| compound | system | theory | remark | result |
|---|---|---|---|---|
| melt-quenched amorphous La–Ge–Ti–Ta–O (10.6 at.% La, 9.2 at.% Ge, 9.2 at.% Ti, 5.1 at.% Ta and 65.8 at.% O) | - | r²SCAN+rVV10 | a learned potential made the glass | electronic dielectric constant 4.16; static dielectric constant 20.3 |
| melt-quenched amorphous Hf–Si–Al–O (21.8 at.% Hf, 7.5 at.% Si, 4.8 at.% Al and 65.9 at.% O) | - | r2SCAN | a learned potential made the glass | static dielectric constant 14.024 |
| melt-quenched amorphous Zr–Si–Te–O (7 at.% Zr, 3.3 at.% Si, 23 at.% Te and 66.7 at.% O) | - | r²SCAN+rVV10 | a learned potential made the glass | harmonic heat capacity (500 K) 0.468 J/(g K); harmonic heat capacity (600 K) 0.484 J/(g K) |
| melt-quenched amorphous Hf–Ba–O (22.2 at.% Hf, 16.7 at.% Ba and 61.1 at.% O) | - | r²SCAN+rVV10 | a learned potential made the glass; this method failed its lab check; its conductivities tend to be low | Allen-Feldman thermal conductivity (600 K) 0.640 W/(m K) |
| melt-quenched amorphous Ti–Bi–O (30.8 at.% Ti, 3 at.% Bi and 66.2 at.% O) | - | r²SCAN+rVV10 | a learned potential made the glass | Cahill-Pohl minimum thermal conductivity at 300 K 1.1 W/(m K); Cahill-Pohl minimum thermal conductivity at high temperature 1.3 W/(m K); longitudinal speed of sound 5.98 km/s; transverse speed of sound 3.15 km/s |
| amorphous Si63Mg24B13 oxide | - | r²SCAN+rVV10 | a learned potential made the glass | harmonic heat capacity (500 K) 1.02 J/(g K); harmonic heat capacity (600 K) 1.08 J/(g K) |
| melt-quenched amorphous GeAsTe (atomic ratio Ge:As:Te = 15:21:64) | - | r²SCAN+rVV10 | a learned potential made the glass; this method failed its lab check; its conductivities tend to be low | Allen-Feldman thermal conductivity at 300 K 0.130 W/(m K); thermal diffusivity at 300 K 0.109 mm²/s |
| melt-quenched amorphous Si–La–Zr–O–N (30.3 at.% Si, 5.7 at.% La, 1.9 at.% Zr, 40.4 at.% O and 21.7 at.% N) | - | r²SCAN+rVV10 | a learned potential made the glass; this method failed its lab check; its conductivities tend to be low | Allen-Feldman thermal conductivity (100 K) 0.366 W/(m K); Allen-Feldman thermal conductivity (150 K) 0.537 W/(m K); Allen-Feldman thermal conductivity (200 K) 0.663 W/(m K); Allen-Feldman thermal conductivity (250 K) 0.758 W/(m K); Allen-Feldman thermal conductivity (400 K) 0.929 W/(m K); Allen-Feldman thermal conductivity (500 K) 0.990 W/(m K) |
| melt-quenched amorphous SiN:H (30 at.% Si, 38 at.% N and 32 at.% H, mass density 2.522 g cm⁻³) | - | r²SCAN+rVV10 | a learned potential made the glass | pressure 3.6 GPa |
| melt-quenched amorphous Hf–Zr–O–N (19.1 at.% Hf, 16.9 at.% Zr, 48 at.% O and 16 at.% N) | - | r²SCAN+rVV10 | a learned potential made the glass; this method failed its lab check; its conductivities tend to be low | Allen-Feldman thermal conductivity (600 K) 1.02 W/(m K) |
| amorphous H30Si29N27C14 at 2.212 g/cm³ | - | r2SCAN | a learned potential made the glass | static dielectric constant 6.520 |
| melt-quenched amorphous BC:H (10 at.% B, 75 at.% C and 15 at.% H, mass density 2.943 g cm⁻³) | - | r²SCAN+rVV10 | a learned potential made the glass; the glass is under strong stress | harmonic heat capacity (500 K) 1.34 J/(g K); harmonic heat capacity (600 K) 1.55 J/(g K) |
| melt-quenched amorphous Sn–Zn–O (22.8 at.% Sn, 15.8 at.% Zn and 61.4 at.% O) | - | r²SCAN+rVV10 | a learned potential made the glass | harmonic heat capacity (100 K) 0.177 J/(g K); harmonic heat capacity (150 K) 0.260 J/(g K); harmonic heat capacity (200 K) 0.325 J/(g K); harmonic heat capacity (250 K) 0.372 J/(g K); harmonic heat capacity (300 K) 0.407 J/(g K); harmonic heat capacity (400 K) 0.451 J/(g K) |
| a-FeHfP (atomic ratio Fe:Hf:P = 73:9:18) | - | r2SCAN | a learned potential made the glass; this method failed its lab check | vibrational thermal conductivity at 300 K 0.67 W/(m K) |
| amorphous Si3N4 | C on Si's site | HSE06 | this method missed its lab check in oxides; a learned potential made the glass | standard deviation over sites of the vertical level above valence band (charge -1 to 0) 0.34 eV |
| melt-quenched amorphous GaGeSe (atomic ratio Ga:Ge:Se = 22:15:63) | - | r²SCAN+rVV10 | a learned potential made the glass; this method failed its lab check; its conductivities tend to be low | Allen-Feldman thermal conductivity (100 K) 0.165 W/(m K); Allen-Feldman thermal conductivity (150 K) 0.179 W/(m K); Allen-Feldman thermal conductivity (200 K) 0.185 W/(m K); Allen-Feldman thermal conductivity (250 K) 0.188 W/(m K); Allen-Feldman thermal conductivity (400 K) 0.192 W/(m K); Allen-Feldman thermal conductivity (500 K) 0.193 W/(m K) |